Computed values

| Crystal | measured | Functional | Electronic part of the relative permittivity (ε_el) | Optical refractive index | Δn | Optical reflectivity at photon energies below E_g | Electronic polarizability α_e [Å³ per formula unit] |
|---|---|---|---|---|---|---|---|
| NaCl-type barium telluride | electronic permittivity = 5.66 (rock-salt), refractive index = 2.44 (cubic, at 589 nm, 298 K) | HSE06 | 5.27 | 2.30 | 0.000 | 0.155 | 12.1 |